| crystal | case | method | remark | E_seg relative to a substitutional site in bulk Al (negative if bound) [eV] |
|---|---|---|---|---|
| grain-boundary Zn in fcc Al, S11 (113)[1-10] symmetric tilt boundary | substituting on the most compressed Al site, one solute atom per 0.93 nm² | r²SCAN | this method missed its lab check | 0.03 |